When monoclinic Bi14Fe12MoO42 (C2) is calculated with r²SCAN+rVV10, the energy gain of noncollinear order over the lowest collinear state is 0.0 meV per magnetic atom, the energy gain of noncollinear order at fixed geometry is 0.0 meV per magnetic atom, the E(lowest coplanar or collinear) − E(noncoplanar) is 0.0 meV per magnetic atom, the stabilization energy of the most stable spin configuration found, collinear or not, relative to the trial's own configuration is 0.0 meV per magnetic atom, the net magnetic moment per magnetic atom with unconstrained spin directions is 0.00 μ_B and the magnetisation μ₀M with spins free to rotate is 0.00 T.
We ran r²SCAN on NaBeSb (P63/mmc) and found that its formation energy is -0.30 eV atom⁻¹.
When PtO(NO3)2 (Cmme) is calculated with r²SCAN+rVV10 (remark: the magnetic order is undecided), the net spin moment is 0.00 μB/atom.
We ran r²SCAN on trigonal Ni4Mo11N16 (P3m1) and found that its formation energy is -0.43 eV atom⁻¹.